RhMg2Si2 (C2/m) by r2SCAN -> ρλ product along the least favorable axis 31.4 ×10⁻¹⁶ Ω m²
Al4Rh5Sc (P4/mmm) by r2SCAN -> ρλ product along the least favorable axis 22.2 ×10⁻¹⁶ Ω m²
Ag8In2Ga3 (P2/m) by r2SCAN -> ρλ product along the least favorable axis 17.9 ×10⁻¹⁶ Ω m²
Al2TaHf (P4/mmm) by r2SCAN -> ρλ product along the least favorable axis 9.99 ×10⁻¹⁶ Ω m²
In3Cu2NiZr2Hf (Amm2) by r2SCAN -> ρλ product along the least favorable axis 50.0 ×10⁻¹⁶ Ω m²
PdIrTi2 (P4/mmm) by r2SCAN -> ρλ product along the least favorable axis 33.6 ×10⁻¹⁶ Ω m²
AlAu5 (C2/m) by r2SCAN -> ρλ product along the least favorable axis 12.3 ×10⁻¹⁶ Ω m²
CuNiAs (P4/nmm) by r2SCAN -> ρλ product along the least favorable axis 9.55 ×10⁻¹⁶ Ω m²
La6Sb3Te2Se (C2/m) by r2SCAN+rVV10 -> ρλ product along the least favorable axis 28.7 ×10⁻¹⁶ Ω m²
Ni9ZrLa2 (R-3m) by r2SCAN -> ρλ product along the least favorable axis 19.6 ×10⁻¹⁶ Ω m²
Ru2Y3Ge (P4/mmm) by r2SCAN -> ρλ product along the least favorable axis 25.7 ×10⁻¹⁶ Ω m²
Pt9Ca3B2As (P-3m1) by r2SCAN -> ρλ product along the least favorable axis 25.4 ×10⁻¹⁶ Ω m²
InMg2N (P63/mmc) by r2SCAN -> ρλ product along the least favorable axis 54.9 ×10⁻¹⁶ Ω m²
AlPt5Sc4 (P4/mmm) by r2SCAN -> ρλ product along the least favorable axis 23.6 ×10⁻¹⁶ Ω m²
PdMgCa2 (P4/mmm) by r2SCAN -> ρλ product along the least favorable axis 13.7 ×10⁻¹⁶ Ω m²
BaIr6Ga12 (R-3m) by r2SCAN -> ρλ product along the least favorable axis 29.7 ×10⁻¹⁶ Ω m²
Al3CuZr12 (P4/mmm) by r2SCAN -> ρλ product along the least favorable axis 16.6 ×10⁻¹⁶ Ω m²
InPd8V2 (C2/m) by r2SCAN -> ρλ product along the least favorable axis 25.5 ×10⁻¹⁶ Ω m²
CaAgZn (Ima2) by r2SCAN -> ρλ product along the least favorable axis 20.8 ×10⁻¹⁶ Ω m²
Zn2Ti3 (I4/mmm) by r2SCAN -> ρλ product along the least favorable axis 36.6 ×10⁻¹⁶ Ω m², degree of spin polarization of the current -4 %
Ba2PtGe (P21/m) by r2SCAN -> ρλ product along the least favorable axis 305 ×10⁻¹⁶ Ω m²
Ir4NaS8 (Cm) by r2SCAN -> ρλ product along the least favorable axis 283 ×10⁻¹⁶ Ω m²
W5Ti2 (R-3m) by r2SCAN -> ρλ product along the least favorable axis 9.09 ×10⁻¹⁶ Ω m²
AuIr3La8Te4 (R-3m) by r2SCAN+rVV10 -> ρλ product along the least favorable axis 27.1 ×10⁻¹⁶ Ω m²
Ga3IrRu2 (P4/mmm) by r2SCAN -> ρλ product along the least favorable axis 11.3 ×10⁻¹⁶ Ω m²
SrAs2 (Pnma) by r2SCAN+rVV10 -> ρλ product along the least favorable axis 579 ×10⁻¹⁶ Ω m²
NiCoZr6 (I4/mmm) by r2SCAN -> ρλ product along the least favorable axis 25.0 ×10⁻¹⁶ Ω m², degree of spin polarization of the current -3 %
Rh3LaGe2 (Imma) by r2SCAN -> ρλ product along the least favorable axis 72.3 ×10⁻¹⁶ Ω m²
ordered NiIn0.5Ga2.5 (Immm) by r2SCAN -> ρλ product along the least favorable axis 22.1 ×10⁻¹⁶ Ω m²
Cu5Pd12Sr2 (R-3m) by r2SCAN -> ρλ product along the least favorable axis 22.4 ×10⁻¹⁶ Ω m²
PtPd9Y2 (P4/mmm) by r2SCAN -> ρλ product along the least favorable axis 32.3 ×10⁻¹⁶ Ω m²
RhTi4Zr (C2/m) by r2SCAN -> ρλ product along the least favorable axis 28.4 ×10⁻¹⁶ Ω m²